cubic GaP (100)/rhombohedral LaAlO3 (01-12), coincidence cell 3 by r2SCAN+rVV10 -> shortest distance across 1.85 Å
Pnma BaCl2(001) on R-3c Al2O3(01-12) by r2SCAN+rVV10 with HSE06 band edges -> valence offset (film less substrate) 0.697 eV, conduction offset (film less substrate) -1.25 eV
P42/nmc ZrO2(001) on I-43d Sc4C3(100) by r2SCAN+rVV10 -> work of separation 1.84 J/m², shortest distance across 2.00 Å, interface dipole 1.29 eV
trigonal Ti2O (10-10)/orthorhombic Ca2Si (100) by r2SCAN+rVV10 (remark: this method failed a lab check: work of separation) -> work of separation 2.36 J/m²
4H-SiC–a-Al2Ba2O5 interface by dielectric-dependent PBE0 (remark: a learned potential made the glass) -> theoretical insulator gap 5.55 eV
SiTe (Cmc21) by HSE -> least vertical distance from the electrons' band to the next, near its edge, in HSE06, up to 5 eV 0.63 eV
cubic V3Sb (100)/tetragonal MoO2 (001) by r2SCAN+rVV10 -> work of separation 3.59 J/m², shortest distance across 1.86 Å, contact potential -0.645 eV
Fm-3m TiN(100) on P42/ncm AuBr(001) by r2SCAN+rVV10 (remark: this method failed a lab check: work of separation) -> work of separation 0.444 J/m²